Simulation summary

| crystal | symmetry | case | functional | remark | result |
|---|---|---|---|---|---|
| CaBiTeO6 | P-31c | - | r2SCAN | - | mean Bader charge (Ca) 1.68 e; mean Bader charge (Bi) 2.22 e; mean Bader charge (Te) 3.40 e; mean Bader charge (O) -1.22 e |
| Ca2CuAg | P21/m | - | r2SCAN | - | elastic constant (C44) 21.7 GPa; elastic constant (C55) 17.2 GPa; elastic constant (C66) 23.4 GPa; elastic constant (C15) 3.2 GPa; elastic constant (C25) 0.1 GPa; elastic constant (C35) -5.0 GPa |
| Bi3AsS6 | Cmc21 | - | r²SCAN+rVV10 | - | formation energy -0.29 eV per atom |
| Zr2ZnGa9 | P4/mmm | - | r2SCAN | - | resistivity times mean free path along worst axis 13.2 ×10⁻¹⁶ Ω m² |
| FeRhCu | P4/nmm | - | r2SCAN | metallic, and in good metals electrons carry most of the heat | bulk over shear modulus 2.58; longitudinal sound speed 5.47 km/s; transverse sound speed 2.76 km/s; mean sound speed 3.10 km/s; Debye temperature 396 K; minimum lattice thermal conductivity 1.1 W/(m K) |
| C22H18Br2N2O8 | C2/m | - | r²SCAN+rVV10 | - | nearest neighbours (H–N) 1.02 Å; nearest neighbours (C–H) 1.08 Å; nearest neighbours (H–O) 1.18 Å; nearest neighbours (C–O) 1.24 Å; nearest neighbours (C–C) 1.39 Å; nearest neighbours (C–Br) 1.90 Å |
| Sc6IrAg5 | Immm | - | r2SCAN | - | nearest neighbours (Sc–Ir) 2.79 Å; nearest neighbours (Sc–Ag) 2.87 Å |
| In2SnTe4 | I-4 | - | r²SCAN+rVV10 | - | volume 35.3 Å³ per atom |
| SrAl2SnS6 | C2/c | 119Sn Mössbauer resonance | r²SCAN+rVV10 | - | isomer shift against CaSnO3 or SnO2 (Sn) 1.25 mm/s; quadrupole splitting (Sn) -0.45 mm/s; field gradient Vzz (Sn) 4.79 ×10²¹ V/m²; field gradient's asymmetry (Sn) 0.96 |
| MoPd2Zn | P4/mmm | - | r2SCAN | - | magnetic moment 0.00 μB per atom |
| Nb2Rh2SnGe | Pm | - | r2SCAN | - | theoretical least direct gap 1.03 eV; theoretical band gap with spin-orbit coupling 0.80 eV |
| Li2MnTiO4 | I-4m2 | - | r²SCAN+U | - | nearest neighbours (Ti–O) 1.93 Å; nearest neighbours (Li–O) 2.02 Å; nearest neighbours (Mn–O) 2.07 Å |